Relaxed structures from a DFT study of the recoil ejection of AlH from the surface of initially bare Al(111), then modified (added H: 10.9 per nm²)

They can include metastable forms, forms that only their symmetry keeps from distorting, and reference structures, such as a clean host or a free molecule. Many lattices were held, and may come from another functional. Learned potentials proposed many of the starting structures, and made any amorphous part.

A slab (60 Al and 9 H atoms), relaxed in r2SCAN with the first 24 atoms held:
69
Lattice="9.7696 0 0 -4.8848 8.4608 0 0 0 27.4" pbc="T T F"
Al 3.256 0 2
Al 8.141 0 2
Al 0.814 1.41 2
Al 5.699 1.41 2
Al -1.628 2.82 2
Al 3.256 2.82 2
Al 0.814 4.23 2
Al 5.699 4.23 2
Al -1.628 5.641 2
Al 3.256 5.641 2
Al -4.071 7.051 2
Al 0.814 7.051 2
Al 1.628 0 4.303
Al 6.513 0 4.303
Al -0.814 1.41 4.303
Al 4.071 1.41 4.303
Al 1.628 2.82 4.303
Al 6.513 2.82 4.303
Al -0.814 4.23 4.303
Al 4.071 4.23 4.303
Al -3.256 5.641 4.303
Al 1.628 5.641 4.303
Al -0.814 7.051 4.303
Al 4.071 7.051 4.303
Al 0.016 2.796 6.637
Al 7.316 4.233 6.638
Al 0 5.622 6.63
Al -0.009 8.445 6.614
Al 2.449 1.383 6.657
Al 7.346 1.393 6.667
Al 4.897 2.829 6.654
Al 2.46 4.225 6.676
Al 4.901 5.635 6.685
Al -2.455 7.042 6.694
Al 2.47 7.036 6.652
Al -4.868 8.444 6.699
Al 5.712 1.4 8.964
Al 3.259 2.756 8.996
Al -1.643 2.861 8.97
Al 0.801 4.234 8.953
Al 5.686 4.227 9.024
Al 3.263 5.632 9.031
Al -1.64 5.668 9.003
Al 0.841 7.071 8.99
Al 0.788 1.383 9.056
Al 5.664 7.014 9.106
Al 3.249 8.442 9.069
Al -1.632 8.45 9.077
Al -0.816 1.499 11.31
Al 6.581 2.845 11.278
Al 1.629 2.918 11.306
Al 4.079 4.211 11.307
Al 1.676 5.643 11.273
Al -0.675 7.075 11.34
Al 4.194 1.471 11.416
Al -0.792 4.303 11.356
Al 6.492 5.614 11.394
Al -3.357 8.409 11.371
Al 6.639 0.02 11.497
H 2.484 6.944 12.09
H 2.173 1.412 12.181
H 0.056 0.326 12.275
H 4.926 5.379 12.264
H -3.156 7.027 12.463
H 4.144 1.336 13.237
H -0.737 7.178 13.177
H 6.434 0.098 13.345
Al 4.883 0.017 13.91
H -0.105 8.441 15.487
